Simulation summary

α-cristobalite SiO2(101) with 4.9 single silanols per nm², reaction O-SnCl3* + H2O → O-SnCl2(OH)* + HCl (co-reactant's ligand exchange; following O-H* + SnCl4 → O-SnCl3* + HCl; the grafted Sn is bonded to one O of the surface), 1.63 nm² cell by r2SCAN+rVV10 (remark: not checked against measurements) → binding energy of the reactant to the surface (negative if bound) -1.09 eV, energy of reaction ΔE_r (reactants and products both separated) 0.38 eV, energy of reaction with all products still adsorbed, relative to the isolated reactants -0.12 eV, energy change on desorption of the product molecule (adsorbed → gas) 0.50 eV
mono-Cl-terminated Si(100)-(2×1) (one Cl bonded to each dimer atom), etch step (*Si)2(*SiCl)SiCl + Cl(g) → (*Si)(*SiCl)SiCl2 + *Si• (Cl• breaking the Si-Si back bond; biaxially strained by +2%), simulation cell with a 1.23 nm² cross-section parallel to the surface by HSE06-D3(BJ)//r2SCAN+rVV10 with a CCSD(T) cluster correction (remark: not checked against measurements; without the halogen atom's spin-orbit coupling) → adsorption energy E_ads prior to reaction, with negative values for exothermic adsorption -0.05 eV, reaction energy ΔE_r from the isolated reactants to the product -1.31 eV
bare a-Al2O3 slab, ligand transfer O* + Hacnac → O-H* + acnac* (acnac = 4-iminopent-2-en-2-olate), which hands acnac to a top Al atom (originally bonded to 3 O), simulation cell with a 1.11 nm² cross-section parallel to the surface by HSE06-D3(BJ)//r2SCAN+rVV10 (remark: not checked against measurements; one patch of a glass that a learned potential made) → adsorption energy E_ads prior to reaction, with negative values for exothermic adsorption -2.16 eV, reaction energy ΔE_r from the isolated reactants to the product -2.50 eV, ΔE_rxn (reactants at infinite separation → product, lowest-energy surface found) -2.83 eV
hydroxylated monoclinic ZrO2(-111) with 4.5 bridging OH/nm², reaction O-H* + TaCl5 → O-TaCl4* + HCl (first ligand exchange), cell cross-section 1.33 nm² parallel to the surface by HSE06-D3(BJ)//r2SCAN+rVV10 (remark: not checked against measurements; a more strongly bound state lies off this path) → E_ads of the unreacted molecule (negative = bound) -3.05 eV
hydroxylated anatase TiO2(001) with 4.7×10¹⁴ cm⁻² terminal OH groups, reaction O-H* + TiBr4 → O-TiBr3* + HBr (first ligand exchange), cell cross-section 1.28 nm² parallel to the surface by ωB97M-V//r2SCAN+rVV10 (remark: not checked against measurements; other bonds change too) → E_ads of the unreacted molecule (negative = bound) -1.09 eV
stepped 4H-SiC(0001) surface with bilayer steps, H-terminated except at the reaction site, reaction SiH3Cl(g) → SiH3* + Cl* (dissociative adsorption) at two neighbouring atoms of a step's edge (bare C and bare C), cell cross-section 2.62 nm² parallel to the surface by HSE06-D3(BJ)//r2SCAN+rVV10 (remark: not checked against measurements) → E_ads of the unreacted molecule (negative = bound) -0.38 eV, overall reaction energy, from the separated reactants to the product -2.29 eV
amorphous AlF3, ligand transfer F* + B(CH3)3 → CH3* + BF(CH3)2, which hands CH3 to a top Al atom (originally bonded to 5 F), 1.39 nm² cell by ωB97M-V//r2SCAN+rVV10 (remark: not checked against measurements; one site of one small amorphous model) → adsorption energy E_ads prior to reaction, with negative values for exothermic adsorption -0.62 eV, reaction energy at infinite separation of both reactants and products 0.25 eV, energy of the adsorbed products relative to the separated reactants, before desorption -0.13 eV, energy of the desorbed gaseous product relative to its adsorbed state 0.38 eV
hydroxylated monoclinic HfO2 (-111) with terminal and bridging OH densities of 2.3 and 2.3 nm⁻² respectively, reaction O-InMe2* + H2O → O-InMe(OH)* + CH4 (co-reactant's ligand exchange; following O-H* + InMe3 → O-InMe2* + CH4; the grafted In is bonded to one O and one OH of the surface), calculated in a cell of 1.31 square nanometers by RPBE//r2SCAN+rVV10 (remark: not checked against measurements) → binding energy of the reactant to the surface (negative if bound) -0.69 eV, energy of reaction ΔE_r (reactants and products both separated) -1.44 eV, energy of reaction with all products still adsorbed, relative to the isolated reactants -1.22 eV, energy change on desorption of the product molecule (adsorbed → gas) -0.22 eV